Simulation summary

Task: estimate the vdW-DF-cx result for a sheet of In3GaTeSe3 (remark: doubtful: it includes the strain energy of another functional's geometry).
Answer: mixing energy relative to isostructural In3GaSe4 and In3GaTe4 sheets 8.894 meV per atom

Task: estimate the r2SCAN+SOC result for a Sn substitutional on In in cubic Co4InSe8 [F-43m] (1-in-4 replacement) (remark: doubtful: it includes the strain energy of another functional's geometry).
Answer: substitution energy E_sub 0.4 eV